DFT results

PBEsol predicts that a freestanding 1.78 nm (0001) film of Co [P6_3/mmc] (9 atomic layers) has a geometry-optimised interlayer separation (layers 1 and 2 from the top) of 1.924 Å, a geometry-optimised interlayer separation (layers 2 and 3 from the top) of 2.015 Å and a geometry-optimised interlayer separation (layers 3 and 4 from the top) of 1.968 Å.
one-shot HSE06 on r²SCAN+rVV10 orbitals and geometries gives a substrate-free film with 6 layers of cations cut parallel to (001) from a theta-phase Al2O3 crystal (C2/m) (indexed on a 11.8 × 2.9 × 5.6 Å cell, 2×1 cell, with 2 H2O taken up on each face per 34 Å² cell) (remark: not checked against measurements; sensitive to the arrangement of H; the k-mesh can miss a band edge) an ionisation energy (mean of both faces) of 7.85 eV, an EA (average of both surfaces) of 1.19 eV and a calculated band gap (counting any surface states) of 6.66 eV.
r²SCAN-D4//ωB97X-D3(BJ) predicts that the separation of gas-phase Ru(C2H4) into neutral Ru and C2H4 fragments (remark: not checked against measurements; an atom's spin-orbit lowering may be too small) has a bond dissociation energy (BDE) at 0 K of 1.72 eV.
LC-ωPBE-D3(BJ)/SMD//B3LYP-D4 gives Ge-H oxidation of the Ge model cluster GeH(GeH3)2-H by HO2⁻(aq) (6 further explicit waters, etchant at 1 mol/L, one-step oxidation) (remark: this method missed its lab check; the change with temperature is unreliable; ωB97M-V's barriers for Ge and SiGe are far above those from measured etch rates) a decadic logarithm of the Eyring–Polanyi rate per bond in s⁻¹ at 80 °C with etchant at 1 mol dm⁻³ of -11.4.